{"formula": "CaB2O4(I)", "case": "temperature: 300", "xc": "hybrid DFT (HSE06)", "largest principal value of the lattice thermal conductivity tensor at 300 K (HSE06, phonon BTE) [W m⁻¹ K⁻¹]": 7.90, "average isotopically pure lattice thermal conductivity at 300 K (BTE, HSE06) [W m⁻¹ K⁻¹]": 4.24, "four-phonon scattering fraction for heat-carrying phonons at 300 K (BTE, HSE06) [%]": 19.0, "phonon MFP at 50% of cumulative κL at 300 K from the HSE06 Boltzmann transport equation [nm]": 4.5, "a-axis lattice thermal conductivity at 300 K (BTE, HSE06) [W m⁻¹ K⁻¹]": 2.20, "phononic thermal conductivity κph parallel to the crystallographic b axis at 300 K from the BTE at the HSE06 level [W m⁻¹ K⁻¹]": 7.90}